DFT results

At the r2SCAN+rVV10 level, GdPuBr₆ (space group C2) shows a calculated bandgap energy of 1.05 eV.
According to r²SCAN, MoRu₃ (space group Pmmn) has a calculated bandgap energy of 0.00 eV.